First-principles data

clean InAs(110), neutral Al atom on In's site, 1.57 nm² cell; r²SCAN+rVV10; mean Al–host bond length ⟨d⟩ at a site in the outermost atomic layer: 2.44 Å; d_mean of the Al–host bonds, Al in the 2nd atomic layer: 2.49 Å; d_mean of the Al–host bonds, Al in the 3rd atomic layer: 2.48 Å; average aluminum–host bond distance in the fourth atomic layer: 2.49 Å; mean Al-host bond distance (Al in the 6th atomic layer): 2.49 Å